[RPBE on rescaled r²SCAN geometries] cubic NiAl (Pm-3m), interstitial B, energetically preferred site, surrounded by 2 Ni and 4 Al, B chemical potential from rhombohedral α-B (remark: not checked against measurements): E_sol (no ZPE) = 2.61 eV
[PBEsol on r²SCAN geometries] tetragonal MoSi2 (I4/mmm), interstitial Na (remark: not checked against measurements; may not be converged with the cell's size; it pushes an atom of Si off its site): solution energy of Na relative to bulk Na = 7.63 eV
[r²SCAN+rVV10] Zr2Al2O7 (amorphous), one H2O molecule, most stable location in one simulation box, center-to-nearest-atom distance in undisturbed glass: 1.93 Å, shortest contact: H···O 1.76 Å (remark: not checked against measurements; a learned potential made the glass; for the intact gas, which may also react with the glass): solution energy (relative to the free gas, negative if bound) = -0.02 eV, solution-energy zero-point correction ΔE_ZPE = 0.13 eV
[DFT (r2SCAN)] an extra Ir atom in fluorosilicate glass (SiOF) with 7% F, charge -1, Fermi level at mid-gap, mean over cells' lowest sites (remark: not checked against measurements; the glass is a bond-switching model): solution energy referenced to bulk Ir = 6.11 eV, insertion energy relative to an isolated Ir atom = -0.99 eV
[RPBE on r²SCAN geometries] TiN (Fm-3m), Pd on Ti's site, rich limits set by the pure elements or spontaneous vacancies, ignoring other compounds (remark: not checked against measurements): solution energy of Pd under Ti-rich conditions, relative to bulk Pd = 4.82 eV, solution energy of Pd under N-rich conditions, relative to bulk Pd = 3.06 eV
[PBEsol on r²SCAN geometries] Ru_i in amorphous AlN, net charge +4, Fermi energy at midgap, cell average over ground-state sites (remark: not checked against measurements; a learned potential made the glass): solution energy referenced to bulk Ru = 6.56 eV, insertion energy relative to an isolated Ru atom = -1.21 eV
[PBEsol on r²SCAN geometries] additional Mg atom in phosphosilicate glass (PSG) containing one P atom for every eight Si atoms, charge state 0, averaged over the lowest-energy site in each cell (remark: not checked against measurements; the glass is a bond-switching model): solution energy referenced to bulk Mg = -1.26 eV, insertion energy relative to an isolated Mg atom = -2.98 eV
[optB86b-vdW on r²SCAN geometries] V2AlC (P63/mmc), Ru on C's site (remark: not checked against measurements): Ru impurity formation energy, referenced to bulk Ru and diamond = 5.62 eV
[RPBE on rescaled r²SCAN geometries] tetragonal TiAl (P4/mmm), one B atom captured by the Al monovacancy, B with 8 Ti and 4 Al neighbors, incl. vacancy formation, μ_B from α-rhombohedral B, μ_Al from pure Al (remark: not checked against measurements; run without spin, though r2SCAN would give the crystal moments): E_sol (no ZPE) = 1.74 eV
[PBE0-D3(BJ) on r²SCAN+rVV10 geometries] amorphous organosilica (SiCOH) with a quarter of its siloxane linkages replaced by Si-CH2-Si (represented by Si32C16O48H32), one N2 molecule, most stable location in one simulation box, center-to-nearest-atom distance in undisturbed glass: 2.76 Å, shortest contact: N···H 2.59 Å (remark: not checked against measurements; the glass is a bond-switching model): solution energy (relative to the free gas, negative if bound) = -0.30 eV
[DFT (r2SCAN)] an extra Zn atom in amorphous Si4O5N2, charge +1, Fermi level at mid-gap, mean over cells' lowest sites (remark: not checked against measurements; a learned potential made the glass; charge or spin leaves the guest in some cells): solution energy referenced to bulk Zn = 1.26 eV, insertion energy relative to an isolated Zn atom = -0.22 eV
[RPBE on r²SCAN geometries] orthorhombic NiSi (Pnma), Ru replacing Ni, element-rich limits at μi = μi(pure element) or where a vacancy formation energy reaches zero, other compounds neglected (remark: not checked against measurements): solution energy of Ru under Ni-rich conditions, relative to bulk Ru = -0.18 eV, solution energy of Ru under Si-rich conditions, relative to bulk Ru = -1.11 eV
[PBEsol on r²SCAN geometries] interstitial Sb atom in organosilicate glass (SiCOH) with a single methyl group per Si, charge state 0, averaged over the lowest-energy site in each cell (remark: not checked against measurements; the glass is a bond-switching model): solution energy referenced to bulk Sb = 2.38 eV, insertion energy relative to an isolated Sb atom = -0.72 eV
[DFT (r2SCAN)] tetragonal CuAl2 (I4/mcm), one I atom captured by the Cu monovacancy, I coordination: 3 Cu + 10 Al, one Al shifted from Al site to Cu site, includes vacancy creation, reference states: gaseous I2 for I, pure element for removed Cu (remark: not checked against measurements): E_sol (no ZPE) = 3.60 eV, ZPE-corrected solution energy = 3.61 eV
[PBEsol on r²SCAN geometries] Ga_i in amorphous Si2N2O, net charge +1, Fermi energy at midgap, cell average over ground-state sites (remark: not checked against measurements; a learned potential made the glass; the guest binds to a flaw of the glass in some cells): solution energy referenced to bulk Ga = 1.04 eV, insertion energy relative to an isolated Ga atom = -2.02 eV
[DFT (r2SCAN)] interstitial Sc in a-SiCN:H with 39 at.% H, net charge +1, Fermi energy at midgap, cell average over ground-state sites (remark: not checked against measurements; the glass is a bond-switching model): solution energy referenced to bulk Sc = -0.83 eV, insertion energy relative to an isolated Sc atom = -4.84 eV